Calculations on bromine on the sulfur site (8-fold site) in HgRb<sub>6</sub>S<sub>4</sub> [#186] (1 of 16 replaced) with PBEsol (remark: doubtful: the moment doesn't fit the electron count, so bands are partly filled on this k-mesh) yield a total spin magnetic moment of the cell of 0.555 μ_B and a maximum local spin moment of 0.014 μ_B.
With PBEsol, we obtain for BaO<sub>3</sub>Ta [#221] a Poisson's ratio from the Hill-averaged bulk and shear moduli of 0.289, a longitudinal sound velocity v<sub>l</sub> (polycrystalline) of 6.023 km/s, an isotropic aggregate V<sub>S</sub> of 3.283 km/s and a Debye temperature derived from elastic moduli of 457.8 K.
With r2SCAN+D3(BJ), we obtain for platinum on the copper site (next to 7 Cu, 4 Ga and 1 Ge) in Cu<sub>4</sub>GaGe [#74] (6.25% Pt doping) (remark: doubtful: the cells may differ in a second way, such as a distortion that only some of them made, so their differences needn't come from the stated change) an average DOS within approximately ±0.4 eV of the Fermi level of 0.226 states/eV per atom.
Calculations on Au<sub>6</sub>HfMg<sub>5</sub> [#2] with BEEF-vdW yield an average DOS within approximately ±0.4 eV of the Fermi level of 0.390 states/eV per atom.
Calculations on B<sub>4</sub>Fe<sub>7</sub>Pd [#74] (middle dopant–dopant configuration) with r²SCAN yield a shortest Pd–Pd distance of 3.800 angstrom.
Calculations on Mg2PtH4 [Fmmm] with TM yield an average DOS within approximately ±0.4 eV of the Fermi level of 0.092 states/eV per atom.
With PBEsol, we obtain for a (110)-oriented surface of Al<sub>5</sub>Cu<sub>4</sub>Rh [#83] (9.3 Å thick layer) a surface energy σ of 1.71 J m-2.
Calculations on a neutral gallium vacancy defect (site 6 of 6) in Al<sub>2</sub>Ga<sub>6</sub>NP<sub>7</sub> [#6] (32 atoms per supercell, pure elements as reference) with r²SCAN yield a ΔE<sub>f</sub> of 4.88 eV.
Calculations on Se<sub>3</sub>TeZn<sub>4</sub> [#107] with r2SCAN+rVV10 yield a mean atomic volume of 23.8 Å³ per atom.
With r²SCAN, we obtain for PbSe<sub>2</sub>Sn [#65] an a of 8.623 angstrom, a b of 17.21 angstrom, a c-axis lattice parameter of 6.122 angstrom, a crystallographic density D<sub>x</sub> of 7.074 g/cm3, a mean NN distance of 3.022 angstrom and a closest atom–atom distance of 3.004 angstrom.
Calculations on a neutral fluorine self-interstitial in BrF<sub>4</sub>K [#140] (24-atom simulation cell) with HSE06 yield a calculated largest energy gap near the Fermi level of 4.111 eV, a calculated energy gap between occupied and unoccupied states of 0.931 eV, a total spin magnetic moment of the cell of 1 μ_B and a maximum local spin moment of 0.624 μ_B.
Calculations on a neutral In-on-Mn antisite (next to 4 Co and 4 Mn) in Mn2CoIn [F-43m] (32-atom cell, from the pure elements) with N12 (remark: doubtful: it includes the strain energy of another functional's geometry) yield a ΔE<sub>f</sub> of 0.65 eV.
Calculations on silver on the copper site in Cu<sub>2</sub>GeHgSSe<sub>3</sub> [#8] (1 of 8 replaced) with r²SCAN yield a calculated energy gap between occupied and unoccupied states of 0.033 eV.
With r²SCAN, we obtain for a (11-20)-oriented surface of AuIn<sub>2</sub>NiPd [#156] (4.3 Å thick layer) a mean NN distance of 2.641 angstrom, a z<sub>max</sub> − z<sub>min</sub> of the slab's atomic positions of 2.843 angstrom and a closest atom–atom distance of 2.621 angstrom.
With HSE06, we obtain for CeRh<sub>2</sub>Ge<sub>2</sub>(1 0 0) surface [I4/mmm, #139] (8.2 Å thin film) (remark: doubtful) an electron work function of 4.00 eV.
Calculations on lutetium on the tin site in O<sub>4</sub>SnSr<sub>2</sub> [#138] (1 of 4 replaced) with PBEsol yield a total spin magnetic moment of the cell of 1 μ_B and a maximum local spin moment of 0.181 μ_B.